Cu6Pt5Zn (space group Immm)
functional: r2SCAN
remark: doubtful: the average over energy may be far from the value at the Fermi level itself, and can even change the other way
electronic density of states near the Fermi level (within about 0.4 eV): 0.565 states/eV per atom

ordered W0.6Mo0.4S1.2Se0.8 (space group Cm)
functional: PET-OMat-S+D3(BJ) (machine-learned potential)
softest optical mode frequency at q = 0 (negative if unstable): 53.02 cm⁻¹

C4GaTi8 (space group I4/m), zirconium replacing titanium (site 2 of 2), 4.17% Zr
functional: PBEsol
electronic density of states near the Fermi level (within about 0.4 eV): 0.607 states/eV per atom

IrRhSnZn, film, in (110) orientation,, about 9 Å thick, with Co for the outermost Ir
functional: PBEsol
magnetization M: 0.1 μ_B/atom

NaCl-type ytterbium phosphide
functional: r2SCAN
remark: doubtful
electronic density of states near the Fermi level (within about 0.4 eV): 4.862 states/eV per atom

CoNi2Sb (space group P4/mmm), tin replacing antimony, 12.5% Sn
functional: TASK
electronic density of states near the Fermi level (within about 0.4 eV): 0.889 states/eV per atom

WCrFeAl (space group F-43m)
functional: OFR2
remark: doubtful: it includes the strain energy of another functional's geometry
formation energy: -0.1 eV per atom

beta-tungsten, magnesium substitutional (12-fold site), 1 in 32
functional: r2SCAN
lattice parameter along the a axis: 5.052 angstrom
average of the 12 shortest interatomic distances from the doping site: 2.833 angstrom
ΔV_atom/V_atom: -0.112 %

Au3Ba4 (space group R-3m)
functional: PBEsol
formation energy: -0.6 eV per atom

Al2BaMg5 (space group Immm), strontium replacing barium, 25% Sr
functional: r2SCAN
electronic density of states near the Fermi level (within about 0.4 eV): 0.384 states/eV per atom

BaCuSn (space group P63/mmc), Ni substituting for Cu, 1 in 8
functional: BEEF-vdW
remark: doubtful: it includes the strain energy of another functional's geometry
ΔE_sub: 0.2 eV

W2S3Te (space group P3m1), neutral S-on-Te antisite (site 2 of 2), 36-atom cell, from the pure elements
functional: r²SCAN+D3(BJ)
formation energy: -1.8 eV